First-principles data

Ca4Al6O13 (space group I-43m), Sn substituting for Al, 1 in 12 by HSE06 → lattice parameter a 8.841 Å, average nearest-neighbor distance at the 4-coordinate dopant site 2.057 Å, relative variation of the volume per atom 1.470 %